Calculated properties

crystal & symmetry & functional & B0 [GPa] \\
\hline
Rh5InAl4 & P4/mmm & r2SCAN & 201 \\
Ag2CuSbTe4 & I-42m & r²SCAN+rVV10 & 49 \\
HfSi2O6 & P42/mnm & r2SCAN & 270 \\
SrAg2Au4 & I4/mmm & r2SCAN & 94 \\